Calculated properties

r²SCAN+rVV10 gives the SiGe (110)/GeSe (001) interface a work of separation per unit area of 1.09 J/m2, a minimum interfacial distance of 2.37 Å and a potential step due to the interface dipole of 0.49 eV. r²SCAN+rVV10 gives the Bi (0001)/MnSe (100) interface (remark: this method failed a lab check: work of separation) a work of separation per unit area of 0.44 J/m2.